[r2SCAN-D4//ωB97X-D3(BJ)] the gas-phase dissociative electron attachment e⁻ + Zr(NMe2)(OH)2 → Zr(NMe2)(OH) + OH⁻ (remark: not checked against measurements; a ground state's spin is unsure): thermochemical onset at 0 K = 4.05 eV
[ωB97M-V//ωB97X-D3(BJ)] electron-impact ionization of GaH₃(NH₃)(g) with fragmentation (ion: GaH₃⁺ as weakly associated fragments, neutral: NH₃, outgoing electrons: 2) (remark: not checked against measurements): thermochemical onset at 0 K = 11.05 eV
[CCSD(T)//ωB97X-D3(BJ)] dissociative electron capture by gaseous RuF₂Cl to give RuFCl + F⁻ (remark: not checked against measurements): thermochemical onset at 0 K = -0.02 eV
[B2GP-PLYP-D3(BJ)//ωB97X-D3(BJ)] the gas-phase dissociative ionization e⁻ + NbI2 → NbI + I⁺ + 2 e⁻ (remark: not checked against measurements; includes a large, rough spin-orbit shift): thermochemical onset at 0 K = 13.93 eV
[r2SCAN-D4//ωB97X-D3(BJ)] gas-phase dissociative ionization e⁻ + SnMe(OMe)3 → Sn(OMe)3⁺ + CH3 + 2 e⁻ (remark: not checked against measurements): thermochemical onset at 0 K = 10.18 eV
[B2GP-PLYP-D3(BJ)//ωB97X-D3(BJ)] dissociative electron ionisation of an isolated TaCl₂(OH) molecule into TaCl₂⁺, neutral OH and 2 outgoing electrons (remark: not checked against measurements; a ground state's spin is unsure): thermochemical onset at 0 K = 13.18 eV
[B2GP-PLYP-D3(BJ)//ωB97X-D3(BJ)] SiFI⁻ + I dissociation channel of electron attachment to an isolated SiFI₂ molecule (remark: not checked against measurements): thermochemical onset at 0 K = 0.32 eV
[r2SCAN-D4//ωB97X-D3(BJ)] gas-phase DEA channel Co(NH₂) + e⁻ → Co⁻ + NH₂ (remark: not checked against measurements): thermochemical onset at 0 K = 1.87 eV